Simulation summary

gold(111)/bismuth dioxide (100) junction by r²SCAN+rVV10 → shortest film–substrate distance 3.02 Å, interface dipole potential 1.01 eV
iridium oxide (100)/La3TaO7(001) stack by r²SCAN+rVV10 with HSE06 band edges (remark: this method failed a lab check: a barrier's change between two metals on one substrate) → φBn 3.32 eV, φBp 1.61 eV
vanadium(110)/brookite-structured titanium dioxide (110) interface by r²SCAN+rVV10 with HSE06 band edges → φBn 0.256 eV
Pm-3m FeNi3(110) on F-43m BeS(110) by r²SCAN+rVV10 with HSE06 band edges (remark: this method failed a lab check: a barrier's change between two metals on one substrate) → φBn 1.68 eV, φBp 2.40 eV
NdMg2Si2 [P4/mmm], partner: Mg(0001) by DFT (r2SCAN) → adhesion work on the Mg(0001) surface (r2SCAN meta-GGA) 1.34 J/m2, adhesion-to-cohesion ratio for contact with magnesium (0001) at the r²SCAN level 1.10
barium magnesium fluoride (010)/Ca3BiN(110) by r²SCAN+rVV10 with HSE06 band edges → valence-band offset (BaMgF4 minus Ca3BiN) -7.46 eV, conduction-band offset (BaMgF4 minus Ca3BiN) 1.29 eV
barium zirconate (100)/tungsten diselenide (0001) junction by r²SCAN+rVV10 → work of separation per unit area 0.510 J/m2, shortest film–substrate distance 3.03 Å, interface dipole potential 0.0494 eV
HfRuRh2In2 [P4/nmm] by DFT (r2SCAN) → calculated Eg 0.00 eV
cubic zinc sulfide (110)/AlGaN2(100) [wurtzite (11-20)] junction by r²SCAN+rVV10 → work of separation per unit area 0.934 J/m2, shortest film–substrate distance 1.96 Å, interface dipole potential 0.388 eV
LaGa2(0001)/beryllium oxide (10-10) junction by r²SCAN+rVV10 → shortest film–substrate distance 2.54 Å, interface dipole potential 0.686 eV
scandium niobate (110)/lithium selenide (110) junction by r²SCAN+rVV10 → work of separation per unit area 0.648 J/m2, shortest film–substrate distance 1.94 Å, interface dipole potential -0.146 eV
Fm-3m NaBr(100) on R-3m CuCrO2(1-102) by r²SCAN+rVV10 → work of separation per unit area 0.446 J/m2, shortest film–substrate distance 2.74 Å, interface dipole potential -0.486 eV